Calculated properties

[r2SCAN meta-GGA] Sn3Ge3P5N3 (No. 174): D(E) averaged from about 0.4 eV below to about 0.4 eV above EF = 0.172 states/eV per atom
[r2SCAN meta-GGA] Na4MoWO8 (No. 216): low-frequency dielectric constant = 5.8
[PET-OMat-S (machine-learned potential)] Au2PTe3I2 (Pm): formation energy = -0.10 eV per atom
[PBE+D3] GaAlSb2 (P-4m2), (100) surface, 10.9 Å film: E_vac − E_VBM = 4.64 eV
[DFT (PBEsol)] GaB5As6 (No. 25), zinc replacing boron (site 3 of 3), 1 in 10: theoretical HOMO-LUMO energy gap ΔEHL = 0.000 eV, theoretical largest Eg near the Fermi energy = 0.481 eV
[r2SCAN meta-GGA] Pt2GeSi (No. 26), (010) surface, 12.0 Å film (remark: doubtful): D(E) averaged from about 0.2 eV below to about 0.2 eV above EF = 0.397 states/eV per atom
[HSE06 hybrid DFT] TaNbN2 (Imm2): theoretical band-gap energy = 0.90 eV
[SevenNet-0 (machine-learned potential)] TiZrCN (No. 123), (110) surface, 11.2 Å film: E_surf = 1.27 J/m2
[DFT (PBE)] ZnIn2 (No. 140), (101) surface, 10.9 Å film: D(E) averaged from about 0.2 eV below to about 0.2 eV above EF = 0.496 states/eV per atom
[HSE06 hybrid DFT] NaZnSb, thin film exposing the (100) face, about 11 Å thick, with Li for the outermost Na: E_vac − E_VBM = 4.49 eV
[DFT (PBEsol)] MgAl2 (No. 164): volume per atom = 18.1 Å³/atom
[DFT (PBEsol)] chalcopyrite LiInTe2 (I-42d): formation energy = -0.58 eV per atom
[PET-OMAD-S (machine-learned potential)] TaReS2Te2 (No. 44), neutral sulfur monovacancy (next to 2 Re and 1 Ta), 24-atom cell, from the pure elements: formation enthalpy = 3.30 eV
[DFT (PBEsol)] In2PSb (No. 160), sulfur replacing antimony, 1 in 7: D(E) averaged from about 0.4 eV below to about 0.4 eV above EF = 0.122 states/eV per atom
[r2SCAN meta-GGA] SrPbHfTiO6 (No. 25): theoretical band-gap energy = 2.83 eV
[DFT (PBEsol)] CdHgTe2 (No. 156), neutral hydrogen in an interstitial position, 36-atom cell, from the pure elements (remark: doubtful): formation enthalpy = 1.20 eV
[MACE-MPA-0+D3(BJ) (machine-learned potential)] InGa3O6 (No. 146): volume per atom = 10.5 Å³/atom
[DFT-LDA] Cs2SnI6 (Fm-3m), (111) surface, 7.0 Å film: E_vac − E_VBM = 5.98 eV [expt.: Cs2SnI6 (Fm-3m): ionisation energy 5.92 eV (approximate value, X-ray photoelectron spectroscopy)]
[SCAN] CaInSb (R3m) (remark: doubtful): D(E) averaged from about 0.4 eV below to about 0.4 eV above EF = 0.124 states/eV per atom
[PBE+D3(BJ)] Ba2S3 (I41md), (110) surface, 8.6 Å film (remark: doubtful: it includes the strain energy of another functional's geometry): E_surf = 0.54 J/m2
[r2SCAN meta-GGA] CoFe (No. 13), (001) surface, 3.4 Å film: D(E) averaged from about 0.2 eV below to about 0.2 eV above EF = 0.717 states/eV per atom, spin polarisation in the vicinity of the Fermi level = -62.06 %, maximum local spin moment = 3.034 Bohr magnetons
[PET-OMat-S (machine-learned potential)] NbWSe4 (P-6m2), neutral W vacancy, 24-atom cell, from the pure elements (remark: doubtful: it includes the strain energy of another functional's geometry): formation enthalpy = 4.31 eV
[optB88-vdW] Hf2TiSe6 (C2/m), neutral Ti-on-Hf antisite, 27-atom cell: D(E) averaged from about 0.4 eV below to about 0.4 eV above EF = 0.242 states/eV per atom
[DFT (PBEsol)] HfZrZn, (110) film, about 9 Å thick, with Mg for the outermost Zn: ⟨dNN⟩ = 2.845 Å, vertical height h between the lowest and highest atoms = 8.808 Å, distance from a substituted site to the nearest host atom in the film = 3.063 Å